Simulation summary

DFT-r2SCAN predicts that Ba3CaMg5Bi6 [Cm] has a bulk modulus B0 of 33 GPa. DFT-r2SCAN predicts that intermetallic MgMnPd [P4/nmm, no. 129] has a bulk modulus B0 of 78 GPa. DFT-r2SCAN predicts that Zn4As2Br3 [Pa-3, no. 205] has a bulk modulus B0 of 41 GPa. DFT-r2SCAN gives Ag2BeGeO4 [I-4] a bulk modulus B0 of 130 GPa. DFT-r2SCAN gives Sn2GeOsS4 [P1, no. 1] a bulk modulus B0 of 71 GPa. DFT-PBEsol predicts that intermetallic CaCuZn4 [P-6m2, no. 187] has a bulk modulus B0 of 80 GPa. r²SCAN+rVV10 gives Na4Li2WNiAs4 [I222] a bulk modulus B0 of 44 GPa. DFT-r2SCAN predicts that scandium magnesium aluminum boride (Sc3Mg2AlB12) [P6/mmm, no. 191] has a bulk modulus B0 of 181 GPa.